Calculated properties

Task: estimate the HSE result for Ti on Hf's site next to interstitial F in monoclinic HfO2 (P21/c) (charge -2, spin 1/2, about C1 symmetry, nucleus: O with 1 Ti at 1.97 Å and 2 Hf at 2.05 to 2.08 Å, 1.97 Å from the atom with the most spin).
Answer: isotropic ¹⁷O HFCC 3.60 MHz, ¹⁷O dipolar hyperfine coupling T (A∥ = a_iso + 2T) -0.54 MHz, ¹⁷O quadrupolar coupling constant C_Q -1.29 MHz, asymmetry parameter of the electric-field-gradient (EFG) tensor 0.63, Voronoi spin population of the atom -0.002 electrons and integrated s spin density inside the atomic PAW sphere -0.001 electrons